First-principles data

HSE06 on r2SCAN geometries gives an In atom (neighbours O at 2.08, 2.13, 2.15, 2.15, 2.26 and 2.37 Å; nearest metal Zn at 3.03 Å; 3.13 Å from the defect) at interstitial H (charge 0; as H on metal; nearest metals Zn at 1.7 Å, In at 2.5 Å, Zn at 3.1 Å, In at 3.1 Å and In at 3.3 Å) in a-In–Ga–Zn–O with cation ratio In:Ga:Zn = 5:1:6 (remark: a learned potential made the glass; the structure isn't a minimum in HSE06; this method's Ga and In couplings were 30 to 70% too small in two measured radicals; the isotropic part lacks core polarization; this form is never the stable one in HSE06) an isotropic ¹¹⁵In HFCC of -44.6 MHz, a weakest principal hyperfine coupling to the indium-115 nucleus of -43.6 MHz, a ¹¹⁵In hyperfine coupling tensor principal component (intermediate in magnitude) of -44.0 MHz and a strongest principal hyperfine coupling to the indium-115 nucleus of -46.3 MHz.
HSE06 on r2SCAN geometries gives an In atom (neighbours O at 2.03, 2.07, 2.09 and 2.13 Å; nearest metal Ga at 3.00 Å; 2.09 Å from the defect) at an O vacancy (charge +1; the missing O was bonded to 2 In and 2 Ga; nearest metals Ga at 1.8 Å, In at 2.1 Å, In at 2.2 Å, Ga at 2.5 Å and Ga at 3.8 Å) in a-In-Ga-O (cation ratio In:Ga = 1:2) (remark: not checked against measurements; a learned potential made the glass; this method's Ga and In couplings were 30 to 70% too small in two measured radicals; the isotropic part lacks core polarization; this form is never the stable one in HSE06) an isotropic ¹¹⁵In HFCC of 307 MHz, a weakest principal hyperfine coupling to the indium-115 nucleus of 282 MHz, a ¹¹⁵In hyperfine coupling tensor principal component (intermediate in magnitude) of 289 MHz and a strongest principal hyperfine coupling to the indium-115 nucleus of 348 MHz.
HSE06 on r2SCAN geometries predicts that an In atom (neighbours O at 2.13, 2.14, 2.15 and 2.33 Å; nearest metal Ga at 3.05 Å; 3.02 Å from the defect) with the most spin in its sphere at an O vacancy holding two H (charge +1; as one H on metal and a hydroxyl; the missing O was bonded to 1 In, 1 Ga and 1 Zn; nearest metals Ga at 1.7 Å, Zn at 2.0 Å, Zn at 2.9 Å, In at 3.0 Å and In at 3.6 Å) in a-InGaZnO4 (low density, 5.24 g/cc) (remark: not checked against measurements; a learned potential made the glass; this method's Ga and In couplings were 30 to 70% too small in two measured radicals; the isotropic part lacks core polarization) has an isotropic ¹¹⁵In HFCC of 5621 MHz, a weakest principal hyperfine coupling to the indium-115 nucleus of 5550 MHz, a ¹¹⁵In hyperfine coupling tensor principal component (intermediate in magnitude) of 5556 MHz and a strongest principal hyperfine coupling to the indium-115 nucleus of 5757 MHz.
HSE06 on r2SCAN geometries predicts that an In atom (neighbours O at 2.08, 2.08, 2.11, 2.28, 2.37 and 2.60 Å; nearest metal Zn at 3.09 Å; 4.84 Å from the defect) at an O vacancy (charge +1; the missing O was bonded to 2 In and 1 Ga; nearest metals Ga at 1.8 Å, In at 2.0 Å, In at 2.9 Å, In at 3.3 Å and Zn at 3.3 Å) in a-In–Ga–Zn–O with cation ratio In:Ga:Zn = 3:1:1 (remark: not checked against measurements; a learned potential made the glass; this method's Ga and In couplings were 30 to 70% too small in two measured radicals; the isotropic part lacks core polarization; this form is never the stable one in HSE06) has an isotropic ¹¹⁵In HFCC of 124 MHz, a weakest principal hyperfine coupling to the indium-115 nucleus of 123 MHz, a ¹¹⁵In hyperfine coupling tensor principal component (intermediate in magnitude) of 123 MHz and a strongest principal hyperfine coupling to the indium-115 nucleus of 127 MHz.
LAK on r2SCAN geometries predicts that an In atom (neighbours O at 2.06, 2.06, 2.07, 2.23 and 2.38 Å; nearest metal Ga at 3.05 Å; 3.43 Å from the defect) at an O vacancy (charge +1; the missing O was bonded to 1 In, 1 Ga and 1 Zn; nearest metals Ga at 1.7 Å, Zn at 2.0 Å, In at 2.5 Å, Ga at 3.1 Å and In at 3.4 Å) in a-In–Ga–Zn–O with cation ratio In:Ga:Zn = 1:3:2 (remark: not checked against measurements; a learned potential made the glass; the isotropic part lacks core polarization; this form is never the stable one in HSE06) has an isotropic ¹¹⁵In HFCC of -36.3 MHz, a weakest principal hyperfine coupling to the indium-115 nucleus of -34.3 MHz, a ¹¹⁵In hyperfine coupling tensor principal component (intermediate in magnitude) of -36.9 MHz and a strongest principal hyperfine coupling to the indium-115 nucleus of -37.6 MHz.
r²SCAN predicts that an In atom (neighbours O at 2.07, 2.15, 2.16 and 2.44 Å; nearest metal Ga at 3.32 Å; 2.15 Å from the defect) with the most spin in its sphere at an O vacancy (charge +1; the missing O was bonded to 2 In and 1 Ga; nearest metals In at 2.1 Å, In at 2.3 Å, Ga at 3.3 Å, In at 3.4 Å and In at 3.6 Å) in a-In-Ga-O (cation ratio In:Ga = 1:1) (remark: not checked against measurements; a learned potential made the glass; it may ionize in a larger cell; this method's Ga and In couplings were 30 to 70% too small in two measured radicals; the isotropic part lacks core polarization; this form is never the stable one in HSE06) has an isotropic ¹¹⁵In HFCC of 4641 MHz, a weakest principal hyperfine coupling to the indium-115 nucleus of 4577 MHz, a ¹¹⁵In hyperfine coupling tensor principal component (intermediate in magnitude) of 4579 MHz and a strongest principal hyperfine coupling to the indium-115 nucleus of 4766 MHz.
HSE06 on r2SCAN geometries predicts that an In atom (neighbours O at 2.06, 2.08, 2.10 and 2.27 Å; nearest metal Ga at 3.02 Å; 1.94 Å from the defect) at an O vacancy (charge +1; the missing O was bonded to 1 In and 2 Ga; nearest metals Ga at 1.7 Å, In at 1.9 Å, Ga at 2.3 Å, Ga at 3.2 Å and Ga at 3.4 Å) in a-In-Ga-O (cation ratio In:Ga = 1:5) (remark: not checked against measurements; a learned potential made the glass; this method's Ga and In couplings were 30 to 70% too small in two measured radicals; the isotropic part lacks core polarization; this form is never the stable one in HSE06) has an isotropic ¹¹⁵In HFCC of 1208 MHz, a weakest principal hyperfine coupling to the indium-115 nucleus of 1152 MHz, a ¹¹⁵In hyperfine coupling tensor principal component (intermediate in magnitude) of 1162 MHz and a strongest principal hyperfine coupling to the indium-115 nucleus of 1309 MHz.
HSE06 on r2SCAN geometries gives an In atom (neighbours O at 2.12, 2.15, 2.21, 2.27, 2.29 and 2.38 Å; nearest metal In at 3.39 Å; 5.1 Å from the defect) at an O vacancy (charge +1; the missing O was bonded to 2 Ga and 1 Zn; nearest metals Ga at 1.8 Å, Ga at 1.9 Å, Zn at 2.1 Å, Ga at 3.2 Å and In at 3.5 Å) in a-In–Ga–Zn–O with cation ratio In:Ga:Zn = 10:1:1 (remark: not checked against measurements; a learned potential made the glass; it may ionize in a larger cell; this method's Ga and In couplings were 30 to 70% too small in two measured radicals; the isotropic part lacks core polarization; this form is never the stable one in HSE06) an isotropic ¹¹⁵In HFCC of 112 MHz, a weakest principal hyperfine coupling to the indium-115 nucleus of 111 MHz, a ¹¹⁵In hyperfine coupling tensor principal component (intermediate in magnitude) of 111 MHz and a strongest principal hyperfine coupling to the indium-115 nucleus of 115 MHz.
LAK on r2SCAN geometries gives an In atom (neighbours O at 2.07, 2.10 and 2.14 Å; nearest metal Ga at 2.98 Å; 2.22 Å from the defect) with the most spin in its sphere at an O vacancy holding one H (charge 0; as H on metal; the missing O was bonded to 2 In and 2 Ga; nearest metals Ga at 1.9 Å, Ga at 2.1 Å, In at 2.2 Å, In at 2.6 Å and Ga at 3.4 Å) in amorphous In-Ga oxide (In:Ga = 2:1) (remark: not checked against measurements; a learned potential made the glass; it may ionize in a larger cell; the isotropic part lacks core polarization; this form is never the stable one in HSE06) an isotropic ¹¹⁵In HFCC of 4727 MHz, a weakest principal hyperfine coupling to the indium-115 nucleus of 4633 MHz, a ¹¹⁵In hyperfine coupling tensor principal component (intermediate in magnitude) of 4637 MHz and a strongest principal hyperfine coupling to the indium-115 nucleus of 4912 MHz.
HSE06 on r2SCAN geometries gives an In atom (neighbours O at 2.08, 2.10, 2.12 and 2.14 Å; nearest metal Ga at 2.99 Å; 1.84 Å from the defect) at an O vacancy holding one H (charge 0; as H on metal; the missing O was bonded to 3 In and 1 Zn; nearest metals Ga at 1.7 Å, In at 1.8 Å, In at 2.3 Å, Zn at 2.9 Å and In at 3.6 Å) in a-In–Ga–Zn–O with cation ratio In:Ga:Zn = 2:1:1 (remark: not checked against measurements; a learned potential made the glass; this method's Ga and In couplings were 30 to 70% too small in two measured radicals; the isotropic part lacks core polarization; this form is never the stable one in HSE06) an isotropic ¹¹⁵In HFCC of 578 MHz, a weakest principal hyperfine coupling to the indium-115 nucleus of 549 MHz, a ¹¹⁵In hyperfine coupling tensor principal component (intermediate in magnitude) of 553 MHz and a strongest principal hyperfine coupling to the indium-115 nucleus of 634 MHz.
r²SCAN predicts that an In atom (neighbours O at 2.17, 2.24, 2.24, 2.24 and 2.31 Å; nearest metal Ga at 2.96 Å; 1.95 Å from the defect) with the most spin in its sphere at an O vacancy holding one H (charge 0; as H on metal; the missing O was bonded to 4 In; nearest metals In at 1.9 Å, In at 2.0 Å, In at 2.4 Å, In at 3.8 Å and In at 3.8 Å) in amorphous In-Ga oxide (In:Ga = 3:1) (remark: not checked against measurements; a learned potential made the glass; it may ionize in a larger cell; this method's Ga and In couplings were 30 to 70% too small in two measured radicals; the isotropic part lacks core polarization; this form is never the stable one in HSE06) has an isotropic ¹¹⁵In HFCC of 3933 MHz, a weakest principal hyperfine coupling to the indium-115 nucleus of 3871 MHz, a ¹¹⁵In hyperfine coupling tensor principal component (intermediate in magnitude) of 3873 MHz and a strongest principal hyperfine coupling to the indium-115 nucleus of 4055 MHz.
r²SCAN predicts that an In atom (neighbours O at 2.05, 2.13, 2.13, 2.13 and 2.20 Å; nearest metal In at 3.24 Å; 4.84 Å from the defect) at an O vacancy (charge +1; the missing O was bonded to 3 In and 1 Zn; nearest metals In at 1.8 Å, In at 2.2 Å, Zn at 2.2 Å, In at 2.8 Å and In at 3.6 Å) in amorphous In-Zn oxide (In:Zn = 2:1) (remark: not checked against measurements; a learned potential made the glass; it may ionize in a larger cell; this method's Ga and In couplings were 30 to 70% too small in two measured radicals; the isotropic part lacks core polarization; this form is never the stable one in HSE06) has an isotropic ¹¹⁵In HFCC of 96.0 MHz, a weakest principal hyperfine coupling to the indium-115 nucleus of 93.0 MHz, a ¹¹⁵In hyperfine coupling tensor principal component (intermediate in magnitude) of 94.0 MHz and a strongest principal hyperfine coupling to the indium-115 nucleus of 100 MHz.
r²SCAN predicts that an In atom (neighbours O at 2.04, 2.04, 2.05 and 2.06 Å; H at 2.10 Å; nearest metal Zn at 3.10 Å; 2.1 Å from the defect) at interstitial H (charge 0; as H on metal; nearest metals Zn at 1.7 Å, In at 2.1 Å, In at 3.0 Å, In at 3.1 Å and In at 3.2 Å) in a-In-Zn-O (cation ratio In:Zn = 5:1) (remark: a learned potential made the glass; the structure isn't a minimum in HSE06; this method's Ga and In couplings were 30 to 70% too small in two measured radicals; the isotropic part lacks core polarization; this form is never the stable one in HSE06) has an isotropic ¹¹⁵In HFCC of -193 MHz, a weakest principal hyperfine coupling to the indium-115 nucleus of -180 MHz, a ¹¹⁵In hyperfine coupling tensor principal component (intermediate in magnitude) of -199 MHz and a strongest principal hyperfine coupling to the indium-115 nucleus of -200 MHz.
r²SCAN gives an In atom (neighbours O at 2.03, 2.08, 2.08 and 2.08 Å; nearest metal Zn at 3.02 Å; 2.51 Å from the defect) at an O vacancy holding one H (charge 0; as H on metal; the missing O was bonded to 3 In and 1 Ga; nearest metals In at 1.8 Å, In at 1.9 Å, In at 2.5 Å, In at 3.3 Å and In at 3.4 Å) in a-In–Ga–Zn–O with cation ratio In:Ga:Zn = 4:1:1 (remark: not checked against measurements; a learned potential made the glass; it may ionize in a larger cell; this method's Ga and In couplings were 30 to 70% too small in two measured radicals; the isotropic part lacks core polarization; this form is never the stable one in HSE06) an isotropic ¹¹⁵In HFCC of 55.4 MHz, a weakest principal hyperfine coupling to the indium-115 nucleus of 53.7 MHz, a ¹¹⁵In hyperfine coupling tensor principal component (intermediate in magnitude) of 54.9 MHz and a strongest principal hyperfine coupling to the indium-115 nucleus of 57.6 MHz.
r²SCAN predicts that an In atom (neighbours O at 2.12, 2.13, 2.13, 2.15 and 2.16 Å; nearest metal Zn at 2.93 Å; 2.58 Å from the defect) at an O vacancy (charge +1; the missing O was bonded to 2 In and 2 Zn; nearest metals Zn at 2.1 Å, Zn at 2.2 Å, In at 2.3 Å, In at 2.6 Å and Zn at 3.3 Å) in a-In-Zn-O (cation ratio In:Zn = 1:2) (remark: not checked against measurements; a learned potential made the glass; it may ionize in a larger cell; this method's Ga and In couplings were 30 to 70% too small in two measured radicals; the isotropic part lacks core polarization; this form is never the stable one in HSE06) has an isotropic ¹¹⁵In HFCC of 67.8 MHz, a weakest principal hyperfine coupling to the indium-115 nucleus of 66.0 MHz, a ¹¹⁵In hyperfine coupling tensor principal component (intermediate in magnitude) of 66.5 MHz and a strongest principal hyperfine coupling to the indium-115 nucleus of 70.8 MHz.
LAK on r2SCAN geometries gives an In atom (neighbours O at 2.10, 2.14, 2.15, 2.16 and 2.36 Å; nearest metal In at 3.23 Å; 3.93 Å from the defect) at an O vacancy holding one H (charge 0; as H on metal; the missing O was bonded to 2 In and 2 Zn; nearest metals In at 1.9 Å, In at 2.2 Å, Zn at 2.3 Å, Zn at 2.5 Å and In at 3.5 Å) in a-In–Ga–Zn–O with cation ratio In:Ga:Zn = 1:1:4 (remark: not checked against measurements; a learned potential made the glass; it may ionize in a larger cell; the isotropic part lacks core polarization; this form is never the stable one in HSE06) an isotropic ¹¹⁵In HFCC of 42.3 MHz, a weakest principal hyperfine coupling to the indium-115 nucleus of 41.0 MHz, a ¹¹⁵In hyperfine coupling tensor principal component (intermediate in magnitude) of 41.2 MHz and a strongest principal hyperfine coupling to the indium-115 nucleus of 44.7 MHz.
r²SCAN gives an In atom (neighbours O at 2.04, 2.09, 2.20, 2.21 and 2.27 Å; nearest metal Ga at 3.01 Å; 4.7 Å from the defect) at interstitial H (charge 0; as H on metal; nearest metals Zn at 1.7 Å, Ga at 2.5 Å, In at 2.8 Å, Ga at 2.9 Å and In at 2.9 Å) in a-In–Ga–Zn–O with cation ratio In:Ga:Zn = 3:2:1 (remark: a learned potential made the glass; this method's Ga and In couplings were 30 to 70% too small in two measured radicals; the isotropic part lacks core polarization; this form is never the stable one in HSE06) an isotropic ¹¹⁵In HFCC of 37.5 MHz, a weakest principal hyperfine coupling to the indium-115 nucleus of 35.4 MHz, a ¹¹⁵In hyperfine coupling tensor principal component (intermediate in magnitude) of 35.4 MHz and a strongest principal hyperfine coupling to the indium-115 nucleus of 41.7 MHz.
r²SCAN predicts that an In atom (neighbours O at 2.14, 2.17, 2.19, 2.21, 2.22 and 2.35 Å; nearest metal Zn at 2.91 Å; 4.28 Å from the defect) at interstitial H (charge 0; as H on metal; nearest metals Zn at 1.7 Å, In at 2.1 Å, In at 2.4 Å, In at 3.0 Å and In at 3.3 Å) in a-In-Zn-O (cation ratio In:Zn = 1:1) (remark: a learned potential made the glass; the structure isn't a minimum in HSE06; this method's Ga and In couplings were 30 to 70% too small in two measured radicals; the isotropic part lacks core polarization; this form is never the stable one in HSE06) has an isotropic ¹¹⁵In HFCC of -45.3 MHz, a weakest principal hyperfine coupling to the indium-115 nucleus of -41.8 MHz, a ¹¹⁵In hyperfine coupling tensor principal component (intermediate in magnitude) of -47.0 MHz and a strongest principal hyperfine coupling to the indium-115 nucleus of -47.1 MHz.
r²SCAN gives an In atom (neighbours O at 2.00, 2.10, 2.16, 2.17 and 2.27 Å; nearest metal Zn at 3.10 Å; 4.78 Å from the defect) at an O vacancy holding one H (charge 0; as H on metal; the missing O was bonded to 1 In and 2 Ga; nearest metals Ga at 1.9 Å, Ga at 1.9 Å, Zn at 3.0 Å, Ga at 3.1 Å and Ga at 3.2 Å) in a-In–Ga–Zn–O with cation ratio In:Ga:Zn = 1:2:1 (remark: not checked against measurements; a learned potential made the glass; this method's Ga and In couplings were 30 to 70% too small in two measured radicals; the isotropic part lacks core polarization; this form is never the stable one in HSE06) an isotropic ¹¹⁵In HFCC of 293 MHz, a weakest principal hyperfine coupling to the indium-115 nucleus of 286 MHz, a ¹¹⁵In hyperfine coupling tensor principal component (intermediate in magnitude) of 286 MHz and a strongest principal hyperfine coupling to the indium-115 nucleus of 307 MHz.
r²SCAN gives an In atom (neighbours O at 2.06, 2.16, 2.19, 2.27, 2.36 and 2.60 Å; nearest metal In at 3.40 Å; 4.03 Å from the defect) at an O vacancy (charge +1; the missing O was bonded to 1 In, 1 Ga and 2 Zn; nearest metals In at 1.8 Å, Zn at 2.2 Å, Zn at 2.6 Å, Ga at 3.0 Å and Ga at 3.6 Å) in amorphous In-Ga-Zn oxide (In:Ga:Zn = 3:1:2) (remark: not checked against measurements; a learned potential made the glass; this method's Ga and In couplings were 30 to 70% too small in two measured radicals; the isotropic part lacks core polarization; this form is never the stable one in HSE06) an isotropic ¹¹⁵In HFCC of 55.2 MHz, a weakest principal hyperfine coupling to the indium-115 nucleus of 54.7 MHz, a ¹¹⁵In hyperfine coupling tensor principal component (intermediate in magnitude) of 54.9 MHz and a strongest principal hyperfine coupling to the indium-115 nucleus of 56.0 MHz.
HSE06 on r2SCAN geometries predicts that an In atom (neighbours O at 2.03, 2.09, 2.10, 2.19 and 2.28 Å; nearest metal Zn at 3.12 Å; 4.41 Å from the defect) at an O vacancy holding two H (charge +1; as H2; the missing O was bonded to 3 Ga; nearest metals Ga at 1.9 Å, Ga at 2.4 Å, Ga at 2.8 Å, Ga at 3.0 Å and Ga at 3.2 Å) in a-In–Ga–Zn–O with cation ratio In:Ga:Zn = 1:4:1 (remark: not checked against measurements; a learned potential made the glass; this method's Ga and In couplings were 30 to 70% too small in two measured radicals; the isotropic part lacks core polarization; this form is never the stable one in HSE06) has an isotropic ¹¹⁵In HFCC of 85.0 MHz, a weakest principal hyperfine coupling to the indium-115 nucleus of 82.0 MHz, a ¹¹⁵In hyperfine coupling tensor principal component (intermediate in magnitude) of 83.0 MHz and a strongest principal hyperfine coupling to the indium-115 nucleus of 91.0 MHz.
LAK on r2SCAN geometries gives the metal with the most spin at an O vacancy (charge +1) in a-In-Zn-O (cation ratio In:Zn = 1:3) (remark: not checked against measurements; a learned potential made the glass; the isotropic part lacks core polarization; such forms are almost never the stable ones; most sites may ionize in a larger cell) an isotropic ¹¹⁵In hyperfine coupling (mean over 6 sites where that is In) of 3204 MHz, a ¹¹⁵In isotropic hyperfine parameter a_iso (lower end of the range over 6 sites where that metal is In) of 1987 MHz, an isotropic ¹¹⁵In HFCC (maximum over 6 sites with In as that atom) of 4260 MHz and a scatter (1σ) of the isotropic ¹¹⁵In hyperfine coupling (over 6 sites where that is In) of 776 MHz.
LAK on r2SCAN geometries gives an In atom (neighbours O at 2.05, 2.13, 2.20, 2.21 and 2.37 Å; H at 2.20 Å; nearest metal In at 3.09 Å; 2.2 Å from the defect) at interstitial H (charge 0; as H on metal; nearest metals Zn at 1.7 Å, In at 2.2 Å, Zn at 2.6 Å, Ga at 3.0 Å and Ga at 3.2 Å) in a-In–Ga–Zn–O with cation ratio In:Ga:Zn = 5:1:3 (remark: a learned potential made the glass; the structure isn't a minimum in HSE06; the isotropic part lacks core polarization; this form is never the stable one in HSE06) an isotropic ¹¹⁵In HFCC of -107 MHz, a weakest principal hyperfine coupling to the indium-115 nucleus of -89.0 MHz, a ¹¹⁵In hyperfine coupling tensor principal component (intermediate in magnitude) of -116 MHz and a strongest principal hyperfine coupling to the indium-115 nucleus of -117 MHz.
LAK on r2SCAN geometries predicts that an In atom (neighbours O at 2.04, 2.21, 2.23, 2.30 and 2.35 Å; H at 1.93 Å; nearest metal Ga at 3.00 Å; 1.93 Å from the defect) at an O vacancy holding one H (charge 0; as H on metal; the missing O was bonded to 3 In and 1 Ga; nearest metals Ga at 1.8 Å, In at 2.4 Å, In at 2.5 Å, In at 2.6 Å and Ga at 3.4 Å) in a-In–Ga–Zn–O with cation ratio In:Ga:Zn = 2:1:2 (remark: not checked against measurements; a learned potential made the glass; it may ionize in a larger cell; the isotropic part lacks core polarization; this form is never the stable one in HSE06) has an isotropic ¹¹⁵In HFCC of 90.0 MHz, a weakest principal hyperfine coupling to the indium-115 nucleus of 82.0 MHz, a ¹¹⁵In hyperfine coupling tensor principal component (intermediate in magnitude) of 83.0 MHz and a strongest principal hyperfine coupling to the indium-115 nucleus of 105 MHz.
HSE06 on r2SCAN geometries predicts that an In atom (neighbours O at 2.01, 2.08 and 2.10 Å; nearest metal In at 3.16 Å; 1.67 Å from the defect) with the most spin in its sphere at an O vacancy (charge +1; the missing O was bonded to 3 In; nearest metals In at 1.7 Å, In at 2.2 Å, In at 2.3 Å, Ga at 3.1 Å and Zn at 3.4 Å) in amorphous In-Ga-Zn oxide (In:Ga:Zn = 2:3:1) (remark: not checked against measurements; a learned potential made the glass; this method's Ga and In couplings were 30 to 70% too small in two measured radicals; the isotropic part lacks core polarization; this form is never the stable one in HSE06) has an isotropic ¹¹⁵In HFCC of 2971 MHz, a weakest principal hyperfine coupling to the indium-115 nucleus of 2880 MHz, a ¹¹⁵In hyperfine coupling tensor principal component (intermediate in magnitude) of 2888 MHz and a strongest principal hyperfine coupling to the indium-115 nucleus of 3144 MHz.
HSE06 on r2SCAN geometries gives an In atom (neighbours O at 2.14, 2.16, 2.17, 2.21, 2.24 and 2.33 Å; nearest metal Zn at 3.15 Å; 2.84 Å from the defect) at interstitial H (charge 0; as H on metal; nearest metals Zn at 1.8 Å, Ga at 2.6 Å, Zn at 2.8 Å, In at 2.8 Å and In at 3.1 Å) in a-In–Ga–Zn–O with cation ratio In:Ga:Zn = 4:2:3 (remark: a learned potential made the glass; the structure isn't a minimum in HSE06; this method's Ga and In couplings were 30 to 70% too small in two measured radicals; the isotropic part lacks core polarization; this form is never the stable one in HSE06) an isotropic ¹¹⁵In HFCC of -42.0 MHz, a weakest principal hyperfine coupling to the indium-115 nucleus of -41.1 MHz, a ¹¹⁵In hyperfine coupling tensor principal component (intermediate in magnitude) of -42.0 MHz and a strongest principal hyperfine coupling to the indium-115 nucleus of -42.9 MHz.
HSE06 on r2SCAN geometries predicts that an In atom (neighbours O at 2.07, 2.18, 2.19, 2.19, 2.32 and 2.52 Å; nearest metal Zn at 2.98 Å; 4.1 Å from the defect) at an O vacancy (charge +1; the missing O was bonded to 1 Ga and 2 Zn; nearest metals Ga at 1.7 Å, Zn at 2.0 Å, Zn at 2.1 Å, Zn at 3.0 Å and Ga at 3.5 Å) in amorphous In-Ga-Zn oxide (In:Ga:Zn = 2:1:3) (remark: not checked against measurements; a learned potential made the glass; this method's Ga and In couplings were 30 to 70% too small in two measured radicals; the isotropic part lacks core polarization; this form is never the stable one in HSE06) has an isotropic ¹¹⁵In HFCC of 64.5 MHz, a weakest principal hyperfine coupling to the indium-115 nucleus of 63.4 MHz, a ¹¹⁵In hyperfine coupling tensor principal component (intermediate in magnitude) of 63.7 MHz and a strongest principal hyperfine coupling to the indium-115 nucleus of 66.4 MHz.